Formula, Symmetry, Theory, Remark, Result
the reaction cyclo[C(CHCH2)CHCHCHCHCH]* + O* → cyclo[C(CHCH)CHCHCHCHCH]* + OH* on Ru(10-15), -, rev-vdW-DF2, not checked against measurements, "reaction energy relative to isolated adsorbed species, without coadsorbate interactions 0.26 eV"
self-diffusion along the Σ9 (221)[11̄0] symmetric tilt GB in fcc Cu, -, RPBE, the same calculation in r2SCAN missed its lab check, E_f(V_Cu) 0.56 eV; self-interstitial formation energy E_f^SIA of Cu 0.85 eV
ditantalum silicide, I4/mcm, RPBE, not checked against measurements, spin-summed Fermi surface area 18.0 Å⁻²; average Fermi velocity 4.12 ×10⁵ m/s; DOS at EF 0.524 states/(eV atom)
gas-phase dissociative electron attachment e⁻ + Zn(NHMe)2 → Zn(NHMe) + NHMe⁻, -, ωB97M-V//ωB97X-D3(BJ), not checked against measurements, "Eth (thermochemical, 0 K) 2.88 eV"